{"compound": "cesium nickel trifluoride", "space_group": "R3m, rhombohedral", "system": "Sb incorporated on the Ni sublattice (site 1 of 2), 1 in every 6 substituted", "method": "PBEsol", "remark": "doubtful: the moment doesn't fit the electron count, so bands are partly filled on this k-mesh", "net spin moment of the cell [μB]": 1.996, "largest spin moment on one atom [μB]": 1.643}
{"compound": "L12 VPd3", "method": "r2SCAN+SOC", "magnetic moment [μB per atom]": 0.35}
{"compound": "In5Al", "space_group": "Fmmm", "method": "r2SCAN", "density of states within about 0.4 eV of the Fermi level [states/eV per atom]": 0.436}
{"compound": "HfNbVMoO6", "space_group": "R3, rhombohedral", "method": "r2SCAN", "remark": "doubtful: the run may have ended in a false, metastable or unconverged electronic or spin state", "density of states within about 0.4 eV of the Fermi level [states/eV per atom]": 0.512, "spin polarisation near the Fermi level [%]": 33.61, "largest spin moment on one atom [μB]": 2.398}
{"compound": "BaYAg2", "space_group": "P4/mmm", "method": "PET-OMAD-S (machine-learned potential)", "formation energy [eV per atom]": -0.24}
{"compound": "MgHgSe2", "space_group": "Pmn2_1, orthorhombic", "system": "I incorporated on the Se sublattice (next to 1 Hg and 3 Mg), 1 in every 16 substituted", "method": "PBEsol", "substitution energy [eV]": 0.56}
{"compound": "RaCdSbF", "space_group": "P4/nmm, tetragonal", "system": "neutral vacant Sb site, 32-atom supercell", "method": "PBEsol", "calculated gap between filled and empty levels [eV]": 0.000}
{"compound": "YbGa2Al2", "space_group": "I4/mmm, tetragonal", "method": "r2SCAN", "remark": "doubtful", "density of states within about 0.2 eV of the Fermi level [states/eV per atom]": 0.395}
{"compound": "Ir2Rh7", "space_group": "P-31m, trigonal", "system": "(11-20) surface plane, 7.0 Å thick", "method": "PBEsol", "remark": "doubtful", "density of states within about 0.2 eV of the Fermi level [states/eV per atom]": 1.529}
{"compound": "Cd2ZnSe3", "space_group": "P3m1, trigonal", "system": "(11-20) surface plane, 8.4 Å thick", "method": "PBEsol+D3", "ionization energy [eV]": 5.73}
{"compound": "YHBrI", "space_group": "P6_3mc, hexagonal", "method": "r2SCAN+D3(BJ)", "volume [Å³ per atom]": 24.4}
{"compound": "GdPdIn", "space_group": "P31m, trigonal", "method": "r2SCAN", "density of states within about 0.4 eV of the Fermi level [states/eV per atom]": 0.570, "spin polarisation near the Fermi level [%]": -2.35, "largest spin moment on one atom [μB]": 7.206}
{"compound": "CaAu3Zn3", "space_group": "P6_3/m, hexagonal", "system": "(0001) surface plane, 10.5 Å thick", "method": "PBEsol", "work function [eV]": 3.41}
{"compound": "LaSc2Rh9", "space_group": "C2/m", "system": "(100) surface, 12.6 Å film", "method": "rVV10", "remark": "doubtful: it includes the strain energy of another functional's geometry", "surface energy [J/m²]": 2.00}
{"compound": "Mg2ZnSb2", "space_group": "P3m1, trigonal", "system": "neutral vacant Zn site, 45-atom supercell", "method": "r2SCAN", "calculated widest gap near the Fermi level [eV]": 0.241, "calculated gap between filled and empty levels [eV]": 0.000}
{"compound": "RbLiPdF6", "space_group": "P312, trigonal", "method": "r2SCAN+D3(BJ)-ATM", "calculated band gap [eV]": 2.81}
{"compound": "B4N3P", "space_group": "Amm2", "system": "neutral P vacancy, 64-atom cell", "method": "HSE06", "calculated widest gap near the Fermi level [eV]": 0.939, "calculated gap between filled and empty levels [eV]": 0.939, "net spin moment of the cell [μB]": 1, "largest spin moment on one atom [μB]": 0.114}
{"compound": "La2Sc4Ge3O2", "space_group": "I4/mmm, tetragonal", "method": "MACE-MPA-0 (machine-learned potential)", "shear modulus (Hill average) [GPa]": 45.83, "Young's modulus (Hill average) [GPa]": 112.0, "elastic constant C11 [GPa]": 130.8, "elastic constant C12 [GPa]": 57.60, "elastic constant C13 [GPa]": 30.30, "elastic constant C33 [GPa]": 113.6}
{"compound": "In3Ga2AsNSb3", "space_group": "P1, triclinic", "method": "SevenNet-l3i5+D3(BJ) (machine-learned potential)", "transverse speed of sound in a polycrystal [km/s]": 1.725, "elastic Debye temperature [K]": 193.1}
{"compound": "ZrPtAl", "space_group": "P-62c, hexagonal", "system": "neutral Xe interstitial, 36-atom supercell", "method": "r2SCAN", "largest shift of a host atom [Å]": 1.257}
{"compound": "SiO2", "space_group": "P212121", "system": "Sn substituting for Si (site 1 of 2), 12.5% Sn", "method": "WC", "calculated widest gap near the Fermi level [eV]": 4.165, "calculated gap between filled and empty levels [eV]": 4.165, "experimental value": "undoped SiO2 (phase not stated): band gap 9.0 eV (indirect)"}
{"compound": "MoZnInF6", "space_group": "P312, trigonal", "system": "neutral H interstitial, 27-atom supercell", "method": "HSE06", "calculated gap between filled and empty levels [eV]": 2.916, "net spin moment of the cell [μB]": 8, "largest spin moment on one atom [μB]": 2.001}
{"compound": "HfPd2Cu", "space_group": "P4/mmm, tetragonal", "system": "(110) surface plane, 4.7 Å thick", "method": "r2SCAN", "remark": "doubtful", "density of states within about 0.2 eV of the Fermi level [states/eV per atom]": 0.426}
{"compound": "PrNi4Cd", "space_group": "F-43m, cubic", "system": "In incorporated on the Cd sublattice, 1 in every 4 substituted", "method": "BEEF-vdW", "remark": "doubtful: it includes the strain energy of another functional's geometry", "substitution energy [eV]": -1.79}